GaAl4As4Sb (No. 8) | LAK | V/N: 25.0 Å3/atom
VIr2 (I41/amd), (101) surface, 3.7 Å film | DFT-LDA | net magnetization: 0.00 μB per atom
Y2IrSi (No. 38) | PET-OMat-S (machine-learned potential) (remark: without LO-TO splitting) | maximum zone-center phonon frequency (no LO-TO splitting): 312 1/cm
Ti2RuRh (No. 225) | r²SCAN | electronic density of states near the Fermi level (within about 0.4 eV): 0.901 states/eV per atom
double perovskite Ca2CoTeO6(010) slab, film thickness 5.6 Å | HSE | net magnetization: 0.30 μB per atom
MnFe11Ir4 (Pm-3m) | MACE-MPA-0 (machine-learned potential) | bulk modulus B: 171 GPa
MgHf4Zr5 (No. 123) | HSE (remark: doubtful: it includes the strain energy of another functional's geometry) | ΔHf: 0.07 eV atom⁻¹
LiBa4Ta3O12 (Im-3m) | DD-PBE0 | calculated width of the largest electronic gap close to EF: 4.948 eV | calculated HOMO-LUMO gap: 4.948 eV
BaCu3S3 (No. 223), neutral sulfur vacancy defect (Vac_S), 28-atom supercell, referenced to the pure elements | MACE-MPA-0 (machine-learned potential) | defect formation energy: 1.93 eV
In3Ga5Se4S4 (No. 6), two-dimensional (2D) nanosheet, layer count 1 | HSE06+D3(BJ) (remark: doubtful) | CBM depth below vacuum: 3.80 eV
Ta4WSe10 (Cm) | rVV10 | electronic density of states near the Fermi level (within about 0.4 eV): 0.510 states/eV per atom
LaPtPdIn(10-10) slab (No. 186), film thickness 8.0 Å | r²SCAN | electronic density of states near the Fermi level (within about 0.2 eV): 0.536 states/eV per atom
MgIr2Sn2(10-10) slab (No. 164), film thickness 11.6 Å | TM (remark: doubtful: it includes the strain energy of another functional's geometry) | E_surf: 1.84 J/m^2
Ga2AlB2P5 (Cm), (010) surface, 5.3 Å film | HSE | calculated bandgap energy: 0.68 eV
Ca2ZrO4(010) slab (No. 55), film thickness 14.7 Å | WC (remark: doubtful: it includes the strain energy of another functional's geometry) | E_surf: 1.28 J/m^2
MgMnBi2S4Br2(110) slab (No. 12), film thickness 11.1 Å | GGA-PBEsol (remark: not the ground state) | E_surf: 0.41 J/m^2
NbRh5Si (No. 123), neutral silicon vacancy defect (Vac_Si), 28-atom supercell, referenced to the pure elements | PET-OMat-S (machine-learned potential) | defect formation energy: 4.02 eV
Ca2ZnGa7 (No. 115), neutral carbon at an interstitial site (C_i), 30-site supercell | r²SCAN | maximum host-atom displacement: 0.402 angstrom
Sr2ScNbO6 (P21/c), Cl substituting for O (site 2 of 3), 1 in 24 | r2SCAN+D3(BJ)-ATM (remark: doubtful) | total spin magnetic moment of the cell: 0.000 μ_B | largest local magnetic moment (spin contribution): 0.000 μ_B
MnCO3 (No. 13) | r²SCAN (remark: not the ground state) | largest local magnetic moment (spin contribution): 4.419 μ_B [experimental value: MnCO3 (calcite, R-3c): ordered moment = 5 μB (for Mn)]
SrAu4Sn (No. 216), neutral gold-on-tin antisite defect (Au_Sn), 24-atom supercell, referenced to the pure elements | AM05 (remark: doubtful: it includes the strain energy of another functional's geometry) | defect formation energy: 0.35 eV
ordered CdS0.5Te0.5(11-20) slab (No. 160), film thickness 6.5 Å | r²SCAN | ionization potential: 5.75 eV
Ca3AuIn3Ge2(10-10) slab (No. 189), film thickness 6.3 Å | optB88-vdW | vacuum work function: 3.62 eV
BaNbNiAs2 (No. 119), neutral barium vacancy defect (Vac_Ba), 25-atom supercell, referenced to the pure elements | r²SCAN | defect formation energy: 2.20 eV
In4Ga3Sb7 (No. 8), neutral gallium vacancy defect (Vac_Ga) (site 1 of 3), 42-site supercell | r²SCAN | average outward relaxation of the first-neighbor shell around the defect: -0.170 angstrom | maximum host-atom displacement: 0.365 angstrom
Sc4ZrN4(101) slab (No. 87), film thickness 11.4 Å | r²SCAN | electronic density of states near the Fermi level (within about 0.2 eV): 0.365 states/eV per atom
HgS(100) slab (No. 31), film thickness 15.3 Å | LAK | optical absorption of the free-standing film at λ = 589 nm: 1.997 % | optical absorption of the free-standing film at λ = 193 nm: 23.67 %
Y4Au5In (No. 123) | r²SCAN | electronic density of states near the Fermi level (within about 0.2 eV): 0.553 states/eV per atom
In2AlSb3(010) slab (No. 59), film thickness 11.7 Å | HSE (remark: doubtful: it includes the strain energy of another functional's geometry) | E_surf: 0.34 J/m^2
CoNi4 (No. 87) | AM05 | net magnetization: 0.83 μB per atom
TiSiO4 (No. 47) | revTPSS | ΔHf: -2.78 eV atom⁻¹
alpha-MoB2 (No. 191), lutetium replacing molybdenum (Lu_Mo), dopant: Lu, 25% | r²SCAN | electronic density of states near the Fermi level (within about 0.4 eV): 0.380 states/eV per atom